[LDA] V2NiCu (P4/mmm): calculated bandgap energy = 0.0 eV
[B1WC] TlCl2Br (Cm), at 4.5 GPa: calculated bandgap energy = 2.8 eV
[HSE06] Ge2N2O (I4/mmm) (remark: doubtful): calculated bandgap energy = 0.5 eV
[TASK] chalcostibite copper antimony disulphide (Pnma), -2.4% (001) biaxial strain, out-of-plane dimension fixed: calculated bandgap energy = 1.5 eV; vs lab value: CuSbS2 (Pnma): optical gap 1.5 eV (surface oxidised to antimony oxide, optical measurements)
[HSE06] Ca2PdSi (Amm2): calculated bandgap energy = 0.0 eV
[HSE12s] MgAg2Cu (I4/mmm), +2.4% biaxial strain in the (110) plane: calculated bandgap energy = 0.0 eV
[rev-vdW-DF2] Ba2SnPbO6 (Fm-3m): calculated bandgap energy = 0.0 eV
[LDA+SOC] fluorite-type barium dichloride: calculated bandgap energy = 5.1 eV
[HSE06] Ta10CoIr (C2/m): calculated bandgap energy = 0.0 eV
[DD-r²SCANH] Ag2SnF6 (P-31m), on the lattice of Na2SnF6: calculated bandgap energy = 4.9 eV
[HSE06] ordered Ga0.8Al0.2P0.8As0.2 (Imm2), (010) plane strained biaxially by +1.6%: calculated bandgap energy = 2.0 eV
[TM] WRu5 (P-62m): calculated bandgap energy = 0.0 eV
[PBEsol] Mg2ZrZn6 (P6/mmm): calculated bandgap energy = 0.0 eV
[r2SCAN] Mg3BiI3 (Pm): calculated bandgap energy = 1.5 eV
[HISS] Ga2Al2N3P (P3m1), +2.4% uniaxial strain along [1-100], other dimensions held: calculated bandgap energy = 0.0 eV
[HISS] NiAuCu2 (R3m): calculated bandgap energy = 0.0 eV